r2SCAN+rVV10 on rescaled rev-vdW-DF2 geometries predicts that Ga_Al in RhAl(110) (Al/Rh-terminated, site depth 4.3 Å) (remark: the same calculation in rev-vdW-DF2 missed its lab check on pure metals) has a substitution energy of Ga for Al (Ga referenced to gas-phase GaH3 minus 3/2 H2, Al to solid Al) of -0.71 eV.
transition-state theory on r2SCAN+rVV10 gives the reaction BuSH → SBu* + H* (by S-H scission, opening one of the surface's Si-O bonds; BuSH = butanethiol) on (101) face of α-cristobalite (SiO2) bearing 4.9 chlorine atoms per square nanometer (1.63 nm² cell, gas at 10 Pa) (remark: this method missed its lab check on sticking probabilities; a lower path may exist; the product can fall back, so it assumes a further step that takes 1 s; with estimated vibrations) a log10 of net reaction events per site per second at 150 °C, disregarding competing reactions of -26.3, a log10 of net reaction events per site per second at 250 °C, disregarding competing reactions of -24.0, a log10 of net reaction events per site per second at 350 °C, disregarding competing reactions of -22.5 and a log10 of net reaction events per site per second at 450 °C, disregarding competing reactions of -21.3.
r2SCAN predicts that vacancy-mediated migration of aluminum in NiSi (Pnma) (on Si's site, paired with a vacancy of Si, axes b < a < c) (remark: not checked against measurements; an upper bound; activation energies built on it missed their lab check) has a diffusion barrier along [010] of 1.43 eV, an upper bound on the 3D migration barrier of 1.55 eV and an E_saddle,max (solute hops) − E_min (solute–vacancy pair) of 0.59 eV.
RPBE//rev-vdW-DF2 predicts that Ti(CH3)Cl3(ads) + AlH2(ads) → Ti(CH3)Cl2(ads) + AlH2Cl(ads) on Al-terminated γ-TiAl(110) has an activation barrier with respect to the separately adsorbed reactants of 0.40 eV.
LAK gives CaNi2Si (P63/mmc) (remark: not checked against measurements) a combined area of the spin-up and spin-down Fermi surfaces of 29.9 Å⁻², a Fermi velocity averaged over the Fermi surface of 6.19 ×10⁵ m/s and a N(E_F) of 0.543 states/(eV atom).
r2SCAN gives the asymmetric 27.8° grain boundary (2 -8 7)/(-10 4 1) (Σ13) in fcc Cu a maximum interstitial hole radius, hole centre to nearest atom centre of 1.96 Å.
r2SCAN predicts that an O atom (bonded to 2 Ga and 1 Zn; 3.26 Å from the defect) at an O vacancy (charge +2; the missing O was bonded to 1 In, 1 Ga and 1 Zn; nearest metals Zn at 1.9 Å, In at 2.2 Å, Ga at 2.5 Å, Ga at 3.2 Å and Ga at 3.3 Å) in a-InGaZnO4 at a low density of 4.75 g/cm³ (remark: such values missed their lab check; a learned potential made the glass) has an electric quadrupole coupling constant C_Q of the O-17 nucleus of -5.01 MHz and an EFG asymmetry parameter η of 0.25.
B2GP-PLYP-D3(BJ)//ωB97X-D3(BJ) gives the Cr⁻ + F channel of DEA to gaseous CrF (remark: not checked against measurements) a thermochemical threshold at 0 K of 4.36 eV.
HSE06 (partly with r2SCAN force constants) + T-matrix and Boltzmann transport gives the Li_i defect in α-Ga2O3 (R-3c) (charge +1, no free-carrier scattering, 1e20 defects/cm³) (remark: the same calculation in r2SCAN missed its lab check on dopants that give free carriers; the defect's scattering is probably a little low) an average phonon-defect relaxation rate 1/τ at 1.5 THz, force-constant change only of 0.63 ns⁻¹, an average phonon-defect relaxation rate 1/τ at 2 THz, force-constant change only of 2.0 ns⁻¹, an average phonon-defect relaxation rate 1/τ at 3 THz, force-constant change only of 17 ns⁻¹, an average phonon-defect relaxation rate 1/τ at 4 THz, force-constant change only of 61 ns⁻¹, an average phonon-defect relaxation rate 1/τ at 6 THz, force-constant change only of 49 ns⁻¹ and an average phonon-defect relaxation rate 1/τ at 8 THz, force-constant change only of 88 ns⁻¹.
LAK on r2SCAN geometries gives a Zn atom (bonded to 4 O at 1.93 to 2.07 Å) in amorphous oxide with a metal composition of In:Ga:Zn = 1:1:2 (defect-free, quenched sample 1) (remark: such values missed their lab check; a learned potential made the glass) a ⁶⁷Zn NQCC (C_Q) of 26.9 MHz.
ωB97X-D3(BJ) predicts that gaseous Ni(OH)⁻ (triplet, anion of: hydroxonickel) (remark: a ground state's spin is unsure) has a stockholder (Hirshfeld) charge on Ni of -0.57 e, a Hirshfeld partial charge of the OH fragment of -0.43 e, a Hirshfeld spin population ρ_spin(Ni) of 1.89 and a Hirshfeld spin population of the OH ligand of 0.11.
LC-ωPBE-D3(BJ)/SMD//B3LYP-D4 predicts that the aqueous cleavage of the Si-O bond of SiF2-O in the ring SiF2O(SiH2O)3 (a cluster model of SiO2) by water (3 further explicit waters, in pure water, associative path) (remark: this method missed its lab check; the change with temperature is unreliable) has a per-bond log10 TST rate (rate in s⁻¹) in water alone at T = 80 °C of 4.9 and a per-bond log10 TST rate (rate in s⁻¹) in water alone at T = 160 °C of 4.8.
RPBE//PBE0-D3(BJ) gives the gas-phase reaction Zr(N(CH3)2)4 → ZrH(N(CH3)2)3 + CH3NCH2 (remark: not checked against measurements) a molar reaction enthalpy at 298 K of 146.9 kJ mol⁻¹.
scalar-relativistic r2SCAN predicts that an isolated neutral Zn–Lu atom pair (lowest electronic state found, classical scattering by the repulsive part of the potential, Lu striking Zn at rest, by laboratory energy) (remark: not checked against measurements) has a nuclear stopping cross section per target atom at a projectile energy of 368 eV of 626 eV Å², a nuclear stopping cross section per target atom at a projectile energy of 1103 eV of 1200 eV Å², a nuclear stopping cross section per target atom at a projectile energy of 3676 eV of 2300 eV Å² and a nuclear stopping cross section per target atom at a projectile energy of 11028 eV of 3890 eV Å².
HSE06-D3(BJ)//r2SCAN+rVV10 gives the reaction Sc(py)* + 3 F* → Sc vacancy + ScF3(py)(g) (py = pyridine) at a top Sc atom (originally bonded to 5 F) on ScF3(100) at its fivefold site (1.62 nm² cell) (remark: not checked against measurements; the vacancy's form may be peculiar to r2SCAN+rVV10) an E_des of the etch product of 6.05 eV.
r2SCAN gives the inclusion of four hexagonally stacked layers on (111) in ZnTe (F-43m) (both faces together) a dilatation normal to the fault plane of 0.069 Å and a change in electron potential energy across the fault in the direction of the cation face of -0.036 eV.